Computed values

At the ωB97M-V/SMD//B3LYP-D4 level, the transition state in the aqueous oxidation of the Ge-H bond of GeH(GeH3)2-H (a cluster model of germanium) by HO2⁻ (2 further explicit waters, etchant at 1 mol/L, one-step oxidation; at this point: Ge-O forms, H-O forms, Ge-H breaks and O-O breaks) (remark: probably too high, as this functional overestimates saddles with a long O-O bond) shows a Ge-H Wiberg bond order (bond to the leaving group) of 0.62, an intrinsic atomic orbital charge on the central Ge of 0.15 e, an intrinsic atomic orbital charge on the leaving H of 0.08 e and a Ge-O Wiberg bond order (forming bond) of 0.18.